Simulation summary

When the gas-phase ion-pair formation e⁻ + ZrCl(OH)3 → Zr(OH)3⁺ + Cl⁻ + e⁻ is calculated with B2GP-PLYP-D3(BJ)//ωB97X-D3(BJ) (remark: not checked against measurements), the thermochemical threshold at 0 K is 8.00 eV.
When the gas-phase dissociative electron attachment e⁻ + SnMe3(O2CH) → SnMe3⁻ + O2CH is calculated with B2GP-PLYP-D3(BJ)//ωB97X-D3(BJ) (remark: not checked against measurements), the thermochemical threshold at 0 K is 2.87 eV.